Simulation summary

[HISS] O interstitial near the SiO2/Si3N4 interface, 2.9 Å into the amorphous Si3N4 from interface 1, bonded to 2 Si at charge +1, bonded to 2 Si at charge -2, Fermi level at the VBM of amorphous Si3N4, against O2 molecules (remark: one site in one model; includes a wider rearrangement of the stack; not checked against measurements): ΔE_f, charge state +1 = -4.54 eV, ΔE_f, charge state 0 = -3.66 eV
[ωB97M-V//ωB97X-D3(BJ)] gaseous InH(NH3), name: amminehydridoindium (remark: not checked against measurements): vertical ionisation energy (VIE) = 7.16 eV, adiabatic ionisation potential (AIP) = 6.92 eV, AEA (anion consists of loosely bound fragments) = 0.06 eV, anion VDE (anion is a weakly bound complex of fragments) = 0.38 eV
[r²SCAN+rVV10] Hf0.5Zr0.5O2 (monoclinic, P21/c), on a (001) polar-phase template at -1% epitaxial strain, in its own energetically favored orientation, one Hf16Zr16O64 quasirandom configuration: calculated density = 8.146 g/cm^3, effective polar phonon frequency = 359 cm^-1
[r²SCAN+rVV10] C2H2 on Ru(0001)-(1×1)-H with H in fcc hollow sites, adsorbed as the whole molecule, 0.99 per square nanometre (remark: at best metastable, as a reacted form is lower in r2SCAN+rVV10; a bond of the surface opens): Φ(with adsorbate) − Φ(without adsorbate) = -0.50 eV
[optB88-vdW//rev-vdW-DF2] SiH4* → SiH3* + H* on Mo(110) precovered with 5.3 Cl/nm², 1.12 nm² surface supercell (remark: the same calculation in rev-vdW-DF2 missed its lab check on clean surfaces' barriers; the layer rearranges into a higher form than its reference, and a lower one may exist): activation barrier for the back reaction starting from separately adsorbed products = 0.52 eV, saddle-point energy with respect to the gaseous reactant = -1.38 eV
[DD-PBE0 on HSE06 geometries] Si, interstitial Y atom, charge +2, spin 1/2, about C3v symmetry, nucleus: Si with 4 Si at 2.31 to 2.35 Å, 4.86 Å from the atom with the most spin: site spin magnetisation (Voronoi-cell integration) = 0.002 electrons
[r²SCAN+rVV10] 2H-WSe2 in P63/mmc, hexagonal, substitutional Cd on the W site (remark: the spin is unsure): number of singly occupied orbitals in the +1 charge state = 1, number of singly occupied orbitals in the 0 charge state = 0.0, number of singly occupied orbitals in the -1 charge state = 1, local magnetic moment on the Cd atom in charge state +1, within its PAW sphere = 0.02 Bohr magnetons, local magnetic moment on the Cd atom in charge state -1, within its PAW sphere = 0.01 Bohr magnetons
[DD-RSH-CAM] ZnTe, substitutional P on the Zn site (remark: spin-orbit coupling matters here, and is left out): (+/0) level relative to the valence band maximum = 1.33 eV, donor ionization energy (+/0) = 1.48 eV, acceptor ionization energy (0/−) = 1.78 eV, (0/−) level's depth below the conduction band minimum = 1.02 eV; vs lab value: ZnTe (F-43m): defect level above the valence band 63.5 meV (for P, acceptor)